DFT results

Calculations on Pb3C2Ge (No. 36) with TPSS yield an average DOS within approximately ±0.4 eV of the Fermi level of 0.359 states/eV per atom.
Calculations on RuCoNi2 (F-43m) with revPBE yield a net magnetic moment μ of 1.06 μB/atom.
Calculations on ZrTaNb2N4 (No. 187) (-1.5% uniaxial deformation along [0001]) with r2SCAN yield an average DOS within approximately ±0.2 eV of the Fermi level of 0.240 states/eV per atom, a strain energy E_s of 4.682 meV atom⁻¹ and a uniaxial stress (tension positive) of -8.913 GPa.
With PW91, we obtain for Cd2Hg2STe3 (No. 6) (-1.2% biaxial strain parallel to (100)) a strain energy E_s of 1.086 meV atom⁻¹ and an average in-plane stress (σ_xx + σ_yy)/2 (tensile > 0) of -0.452 GPa.
With r2SCAN, we obtain for ordered SnS1.25Se0.75 (No. 156) a CBM effective mass of 0.35 m_0.
With HSE06, we obtain for a sheet of SnPt2S6 a theoretical smallest direct gap of 2.728 eV.
Calculations on CSi3 (R3m) with LDA yield a cell volume per atom of 14.1 Å^3/atom.
Calculations on CoAuGeSi (No. 31) (under biaxial strain of -3.6% in the (010) plane, other dimensions fixed) with PBEsol yield an avg. NN distance r_NN of 2.327 Å, a minimum distance from Au to its nearest neighbors of 2.334 Å and a longest Au bond length in the first coordination shell of 2.870 Å.
Calculations on ordered Sn0.5Ge0.5 (No. 194) with PET-OMat-S (machine-learned potential) yield a Hill-averaged shear modulus G_H of 11.23 GPa, a Young's modulus (Voigt–Reuss–Hill average) of 31.11 GPa and an E − E(C2/m) of 51.60 meV atom⁻¹.
With LDA, we obtain for WMoS2Se2 (No. 8) (+0.75% biaxial strain parallel to (100)) a harmonic average of the effective mass of holes over crystal directions of 0.760 m_0.
With PBE+D3(BJ)+SOC, we obtain for Bi3SbSeTe5 (No. 8) (remark: doubtful: it includes the strain energy of another functional's geometry) an E_form of -0.19 eV per atom.
Calculations on CdMg2ZnS3Se (Cm) (-1.2% biaxial strain in the (001) plane) with PBEsol yield a cell volume per atom of 22.8 Å^3/atom.
With GFN1-xTB (tight binding), we obtain for Ti8C5 (No. 166) (-1.5% biaxial strain parallel to (0001)) a cell volume per atom of 11.7 Å^3/atom.
With PET-OMat-S (machine-learned potential), we obtain for Ni3AgAl4 (No. 65) a bulk modulus of 141 GPa.
With PBEsol, we obtain for Mg2CdZnO4 (No. 6) an E_form of -1.96 eV per atom.
With PET-OMAD-S (machine-learned potential), we obtain for PbSnHf2O6 (No. 123) a cell volume per atom of 13.8 Å^3/atom.